[PET-OMAD-S (machine-learned potential)] LuSbO4 [No. 13] (remark: without LO-TO splitting): highest phonon wavenumber at q = 0 (without LO–TO splitting) = 690 cm⁻¹
[PET-OMAD-S (machine-learned potential)] L10 AuCu [P4/mmm], +1% uniaxial strain along [100] (remark: without LO-TO splitting): highest phonon wavenumber at q = 0 (without LO–TO splitting) = 197 cm⁻¹
[LDA] MgVI4 [R-3m], +3.6% uniaxial strain along [11-20] (remark: without LO-TO splitting): highest phonon wavenumber at q = 0 (without LO–TO splitting) = 298 cm⁻¹
[HSE12s] Sr2CaInC [P4/mmm] (remark: without LO-TO splitting): highest phonon wavenumber at q = 0 (without LO–TO splitting) = 299 cm⁻¹
[r2SCAN] SrAl4S7 [C2/c], +1% uniaxial strain along [010] (remark: without LO-TO splitting): highest phonon wavenumber at q = 0 (without LO–TO splitting) = 525 cm⁻¹
[r2SCAN] TlHg2LiSe2O2 [No. 5] (remark: without LO-TO splitting): highest phonon wavenumber at q = 0 (without LO–TO splitting) = 491 cm⁻¹
[r2SCAN] ordered Ga0.5Al0.5O [No. 166], +2.4% strain along the [1-100] axis, no transverse cell relaxation (remark: without LO-TO splitting): highest phonon wavenumber at q = 0 (without LO–TO splitting) = 712 cm⁻¹
[PET-OMat-S (machine-learned potential)] Mg4RhCu intermetallic [No. 97], +6.75% [110]/[001] shear strain (remark: without LO-TO splitting): highest phonon wavenumber at q = 0 (without LO–TO splitting) = 296 cm⁻¹
[SevenNet-l3i5 (machine-learned potential)] Cd2Sn2AsSb3 [C2], +1.5% uniaxial strain along [100] (remark: without LO-TO splitting): highest phonon wavenumber at q = 0 (without LO–TO splitting) = 183 cm⁻¹
[LDA] Ga3InP2As2 [No. 156] (remark: without LO-TO splitting): highest phonon wavenumber at q = 0 (without LO–TO splitting) = 370 cm⁻¹
[HSE06] Ag2InSnSb2 [R3m] (remark: without LO-TO splitting): highest phonon wavenumber at q = 0 (without LO–TO splitting) = 133 cm⁻¹
[PET-OMAD-S+D3(BJ) (machine-learned potential)] CdK2GeS4 [No. 5], at the lattice parameters of K2CdSnS4 (remark: without LO-TO splitting): highest phonon wavenumber at q = 0 (without LO–TO splitting) = 377 cm⁻¹
[HSE06] B4P2BiSb [No. 115] (remark: without LO-TO splitting): highest phonon wavenumber at q = 0 (without LO–TO splitting) = 727 cm⁻¹
[r2SCAN] HfTaAl2 [Cmmm], on the lattice of TiTaAl2 (remark: without LO-TO splitting): highest phonon wavenumber at q = 0 (without LO–TO splitting) = 362 cm⁻¹
[SevenNet-l3i5 (machine-learned potential)] yttrium antimonide (Y2Sb) [No. 129] (remark: without LO-TO splitting): highest phonon wavenumber at q = 0 (without LO–TO splitting) = 170 cm⁻¹
[PBEsol] HfTaNbIr intermetallic [No. 216] (remark: without LO-TO splitting): highest phonon wavenumber at q = 0 (without LO–TO splitting) = 209 cm⁻¹